Q: What does r2SCAN give for Pd₂Si₂TiZr (R3m) (+2.4% biaxial strain in the (11-20) plane)?
A: The directionally averaged hole effective mass (harmonic mean) is 0.668 m₀, the median of the energy distribution of optical transitions is 2.737 eV, the energy difference ΔE with respect to the unstrained lattice is 15.64 meV per atom and the half-trace of the in-plane stress tensor (compression negative) is 5.767 GPa.

Q: What does rVV10 give for C₂H₂N₄O₁₂ (P2₁/c)?
A: The directionally averaged hole effective mass (harmonic mean) is 3.669 m₀.

Q: What does PBEsol give for BCuSSe (Cc) (+1.6% biaxial strain in the (100) plane)?
A: The directionally averaged hole effective mass (harmonic mean) is 0.366 m₀, the median of the energy distribution of optical transitions is 4.762 eV, the energy difference ΔE with respect to the unstrained lattice is 5.364 meV per atom and the half-trace of the in-plane stress tensor (compression negative) is 3.571 GPa.

Task: estimate the mBJ result for BeHg2SeTe2 (Imm2) (remark: doubtful).
Answer: directionally averaged hole effective mass (harmonic mean) 0.212 m₀